DFT results

compound  space group  system  method  remark  formation energy [eV/atom]
orthorhombic N$_7$Ti$_4$Zr$_3$  Immm  -  GGA-PBE  -  -1.7
monoclinic MoN$_2$W  Cc  -  MACE-MPA-0 (machine-learned potential)  doubtful  -0.3
MnNi3Al2  I4/mmm  I4/mmm order with 67% unlike pairs  MACE-MPA-0 (machine-learned potential)  -  -0.5
orthorhombic BaDyMn$_2$O$_6$  Cmmm  -  PBE+U  -  -2.7
Cu2AuBi  F-43m  -  PET-MAD-S 1.6 (machine-learned potential)  -  0.3
orthorhombic Nb$_3$O$_8$Zr  Pmm2  -  MACE-MPA-0 (machine-learned potential)  -  -2.7
CdHgI4  P-4m2  -  r²SCAN+D3(BJ)  doubtful: it includes the strain energy of another functional's geometry  -0.8
cubic Au$_3$Co  Pm-3m  -  GGA-PBEsol  not the ground state  0.3